Simulation summary

compound	space group	system	functional	ε_static as supplied to AMSET	ħω_po [meV]
ScSbTe3	R3m, rhombohedral	temperature: 600, bands: hse06, carriers: holes, doping: 19	phonons at Γ and the response to a field (r2SCAN+rVV10)	44.0	16
MgZnAsBr	P-3m1, trigonal	temperature: 900, bands: hse06, carriers: electrons, doping: 19	phonons at Γ and the response to a field (r2SCAN)	13.6	32
CuAu3Ga2Al2Te8	P-4	-	phonons at Γ and the response to a field (r2SCAN)	15.4	13
Ru2HfSi	Fm-3m	temperature: 900, bands: hse06, carriers: electrons, doping: 19	phonons at Γ and the response to a field (r2SCAN)	53.6	37
alpha-PbO2-type GeO2	Pbcn, orthorhombic	temperature: 300, bands: hse06, carriers: electrons, doping: 19	phonons at Γ and the response to a field (r2SCAN)	13.0	84
Ag3NSeO3	R3c, rhombohedral	-	phonons at Γ and the response to a field (r2SCAN)	8.9	25
Sr4PtAs2	I-42d, tetragonal	temperature: 600, bands: hse06, carriers: electrons, doping: 19	phonons at Γ and the response to a field (r2SCAN)	24.0	17
Zn11SiSb10	P1, triclinic	temperature: 600, bands: hse06, carriers: holes, doping: 19	phonons at Γ and the response to a field (r2SCAN)	32.6	14